Computed values

At the PBEsol level, the (10-10) surface plane of ordered Sc0.5In0.5N in R-3m, rhombohedral (4.7-Å-thick slab) shows a surface formation energy of 2.50 J/m^2. At the PBEsol+D3(BJ) level, the (100) surface plane of ordered In0.5Ga0.5P in Pmn21, orthorhombic (6.1-Å-thick slab) (remark: doubtful: it includes the strain energy of another functional's geometry) shows a surface formation energy of 0.95 J/m^2. At the vdW-DF2 level, the (0001) surface plane of C40 tantalum disilicide (8.7-Å-thick slab) (remark: doubtful: it includes the strain energy of another functional's geometry) shows a surface formation energy of 1.88 J/m^2. According to PBEsol+D3(BJ), the (11-20) surface plane of CGe2Si2Sn in P3m1, trigonal (3.8-Å-thick slab) (remark: doubtful: it includes the strain energy of another functional's geometry) has a surface formation energy of 1.15 J/m^2. Experimentally, CdO (Fm-3m) has a mean surface energy of 0.5 J/m² (rough surface enthalpy from heat of dissolution of powder, heat of solution calorimetry). According to r²SCAN+rVV10, the (001) surface plane of CdO (cadmium oxide) in P42/mnm, tetragonal (3.6-Å-thick slab) has a surface formation energy of 1.14 J/m^2. At the r2SCAN level, the (100) surface plane of ordered InP0.4Sb0.6 in Imm2, orthorhombic (4.4-Å-thick slab) shows a surface formation energy of 0.41 J/m^2. According to PET-OMat-S (machine-learned potential), the (001) surface plane of CoAl (cobalt aluminide) in C2/m, monoclinic (3.9-Å-thick slab) has a surface formation energy of 1.88 J/m^2. At the PBE level, the (100) surface plane of Al3N2P in Imm2, orthorhombic (6.7-Å-thick slab) shows a surface formation energy of 1.13 J/m^2. At the r2SCAN level, the (10-11) surface plane of CaSb2Zn2 in P-3m1, trigonal (6.9-Å-thick slab) (remark: doubtful: it includes the strain energy of another functional's geometry) shows a surface formation energy of 0.35 J/m^2. At the PET-OMat-S (machine-learned potential) level, the (100) surface plane of CSi5 in Imm2, orthorhombic (7.1-Å-thick slab) shows a surface formation energy of 1.34 J/m^2. According to WC, the (11-20) surface plane of BaNa9 in P-6m2, hexagonal (7.8-Å-thick slab) (remark: doubtful: it includes the strain energy of another functional's geometry) has a surface formation energy of 0.35 J/m^2. At the PET-OMAD-S (machine-learned potential) level, the (100) surface plane of Au3Pd in I4/mmm, tetragonal (4.1-Å-thick slab) shows a surface formation energy of 1.44 J/m^2.